BaSi₂O₂N₂ (010) surface [Pbcn, No. 60], terminated by N over Si, from the bulk band edges by HSE06 -> conduction band minimum below the vacuum level 1.09 eV